According to HSE06, Re_{Ga} in InGaZnO4 (No. 10) (cation-ordered structure, total magnetic moment 2 μB for q = +2 and 3 μB for q = +1) has a transition level ε(+/2+) measured from the VBM of 2.80 eV and a transition level ε(+/2+) measured down from the CBM of 0.22 eV.
According to HSE06, F_{i} in bixbyite In2O3 (No. 206) (lowest-energy configuration for each charge state) (remark: the same atoms are lower as another defect; not checked against measurements) has a transition level ε(0/+) measured from the VBM of 0.26 eV, a pressure derivative of the (+1/0) level position above the valence-band maximum of -9 meV/GPa and a pressure dependence of the (+1/0) level depth below E_C, d(E_C − E_T)/dP of 46 meV/GPa.
According to HSE06, La_{Hf} in monoclinic HfO2 (lowest-energy configuration for each charge state) (remark: not checked against measurements) has a transition level ε(−/0) measured from the VBM of 0.75 eV, a pressure derivative of the (0/-1) level position above the valence-band maximum of 2 meV/GPa and a pressure dependence of the (0/-1) level depth below E_C, d(E_C − E_T)/dP of -2 meV/GPa.
At the r2SCAN level, N_{O}-Cl_{O} in beta-Ga2O3 (No. 12) (lowest-energy configuration for each charge state) (remark: the pair may not be bound; its two charges lie on unlike sites or axes; not checked against measurements) shows a transition level ε(+/2+) measured from the VBM of 0.23 eV, a pressure derivative of the (+2/+1) level position above the valence-band maximum of -16 meV/GPa and a pressure dependence of the (+2/+1) level depth below E_C, d(E_C − E_T)/dP of 61 meV/GPa.
At the DD-RSH-CAM level, C_{Si} in β-Si3N4 (remark: a charge may not be stable; the carriers may be the host's own) shows a transition level ε(+/2+) measured from the VBM of 0.17 eV and a transition level ε(+/2+) measured down from the CBM of 6.71 eV.
According to HSE06, F_{i}-Sb_{Si} in diamond cubic Si (No. 227) (lowest-energy configuration for each charge state) (remark: the pair may not be bound) has a transition level ε(0/2+) measured from the VBM of 0.20 eV, a pressure derivative of the (+2/0) level position above the valence-band maximum of -21 meV/GPa and a pressure dependence of the (+2/0) level depth below E_C, d(E_C − E_T)/dP of 3 meV/GPa.
At the DD-RSH-CAM level, B_{i} in ordered Hf0.5Zr0.5O2 (No. 2) (alloy with ordered site occupancies) (remark: a lower state may be missing; a charge may not be stable; this method missed its lab check) shows a transition level ε(0/+) measured from the VBM of 5.55 eV, a transition level ε(0/+) measured down from the CBM of 0.97 eV, a transition level ε(−/0) measured from the VBM of 5.64 eV and a transition level ε(−/0) measured down from the CBM of 0.88 eV.
According to HSE06, O_{i} in zinc-blende CdS (remark: a lower state may be missing; this method missed its lab check) has a transition level ε(0/+) measured from the VBM of 0.69 eV and a transition level ε(0/+) measured down from the CBM of 1.42 eV.
According to r²SCAN with HSE06 band edges, P_{Dy} in bixbyite Dy2O3 (at the 8a Wyckoff position with 6 O nearest neighbours, average distance 2.28 Å) (remark: the host's gap may be too narrow; 4f levels left out) has a transition level ε(0/2+) measured from the VBM of 3.24 eV and a transition level ε(0/2+) measured down from the CBM of 2.21 eV.
According to HSE06, V_{C}-Al_{C} in diamond (C) (lowest-energy configuration for each charge state) has a transition level ε(−/0) measured from the VBM of 1.35 eV, a pressure derivative of the (0/-1) level position above the valence-band maximum of 0 meV/GPa and a pressure dependence of the (0/-1) level depth below E_C, d(E_C − E_T)/dP of 6 meV/GPa.
According to DD-RSH-CAM + a hydrogenic model with r²SCAN's band mass, Hf_{In} in wurtzite InN (remark: an unsure finite-size correction; spin-orbit coupling matters here, and is left out; less sure for a partly filled d or f shell; this method missed its lab check) has a transition level ε(0/+) measured from the VBM of 0.68 eV and a transition level ε(0/+) measured down from the CBM of 0.00 eV.
According to DD-RSH-CAM, Bi_{Mg} in periclase (MgO) (remark: spin-orbit coupling matters here, and is left out; a charge may not be stable; the host's gap may be too wide) has a transition level ε(−/0) measured from the VBM of 7.55 eV and a transition level ε(−/0) measured down from the CBM of 0.97 eV.
According to DD-r²SCAN, Bi on Ti's site in anatase TiO2 (I41/amd) (in its lowest form at each charge) (remark: not checked against measurements) has a transition level ε(−/+) measured from the VBM of 2.89 eV, a pressure derivative of the (+1/-1) level position above the valence-band maximum of 26 meV/GPa and a pressure dependence of the (+1/-1) level depth below E_C, d(E_C − E_T)/dP of -28 meV/GPa.
At the DD-RSH-CAM level, C_{O} in B-Nb2O5 (No. 15) (8f Wyckoff site, 2 Nb neighbours, mean distance 1.94 Å) (remark: a charge may not be stable) shows a transition level ε(+/4+) measured from the VBM of 3.95 eV and a transition level ε(+/4+) measured down from the CBM of 1.02 eV.
At the r²SCAN+rVV10+SOC level, W on S's site in free-standing monolayer 2H-MoS2 (remark: such values missed their lab check) shows a transition level ε(+/2+) measured from the VBM of -0.60 eV, a transition level ε(+/2+) measured down from the CBM of 2.33 eV, a (+2/+1) transition level referenced to vacuum of -6.73 eV, a transition level ε(0/+) measured from the VBM of 0.76 eV, a transition level ε(0/+) measured down from the CBM of 0.97 eV and a (+1/0) transition level referenced to vacuum of -5.37 eV.
At the r²SCAN with HSE06 band edges level, Co_{Si} in zinc-blende Ge0.5Si0.5 (remark: less sure for a partly filled d or f shell; a charge may not be stable; this method missed its lab check) shows a transition level ε(0/+) measured from the VBM of 0.01 eV and a transition level ε(0/+) measured down from the CBM of 1.08 eV.
According to DD-RSH-CAM, P_{N} in ordered Sc0.125Al0.875N (No. 8) (alloy with ordered site occupancy, 2a crystallographic site with 4 adjacent aluminum atoms, 1.94 Å away on average) has a transition level ε(+/2+) measured from the VBM of 1.26 eV, a transition level ε(+/2+) measured down from the CBM of 4.75 eV, a transition level ε(0/+) measured from the VBM of 1.59 eV and a transition level ε(0/+) measured down from the CBM of 4.42 eV.
According to rev-vdW-DF2, an adatom of Ti on free-standing monolayer GaSe (remark: the same atoms are lower as another defect; such values missed their lab check) has a transition level ε(0/+) measured from the VBM of 0.40 eV, a transition level ε(0/+) measured down from the CBM of 1.46 eV and a (+1/0) transition level referenced to vacuum of -5.62 eV.
According to DD-PBE0 on r²SCAN geometries, an Pb atom dissolved interstitially in amorphous Si3N4 (energetically preferred site of each cell, arithmetic mean over cells) (remark: not checked against measurements; a learned potential made the glass; the guest binds to a flaw of the glass in some cells) has a transition level ε(0/2+) measured from the VBM of 2.18 eV.
At the r²SCAN with HSE06 band edges + a hydrogenic model with r²SCAN's band mass level, K_{i} in WO3 (No. 14) (remark: a lower state may be missing; the host's gap is unsure) shows a transition level ε(0/+) measured from the VBM of 3.09 eV and a transition level ε(0/+) measured down from the CBM of 0.01 eV.
According to HSE06, Y_{La} in A-type La2O3 (lowest-energy configuration for each charge state) (remark: not checked against measurements) has a transition level ε(0/+) measured from the VBM of 0.45 eV, a pressure derivative of the (+1/0) level position above the valence-band maximum of -27 meV/GPa and a pressure dependence of the (+1/0) level depth below E_C, d(E_C − E_T)/dP of 32 meV/GPa.
According to DD-r²SCAN, Ru on Zr's site in monoclinic ZrO2 (P21/c) (net spin 2 μB at charge 0 and 1 μB at charge -1) has a transition level ε(−/0) measured from the VBM of 3.14 eV and a transition level ε(−/0) measured down from the CBM of 2.87 eV.
According to G0W0 from r²SCAN + r²SCAN relaxation energies, Si_{i} in wurtzite BeO (No. 186) (remark: a lower state may be missing; not converged with the cell's size; an unsure finite-size correction; the host's gap may be too narrow; not checked against measurements) has a transition level ε(4−/2−) measured from the VBM of 8.46 eV.
At the dielectric-dependent range-separated hybrid r²SCAN level, Hf_S defect in a free-standing 1T-HfS2 monolayer (remark: a charge is only barely stable; such values missed their lab check) shows a transition level ε(2−/−) measured from the VBM of 3.03 eV, a transition level ε(2−/−) measured down from the CBM of 0.02 eV and a (-1/-2) transition level referenced to vacuum of -4.46 eV.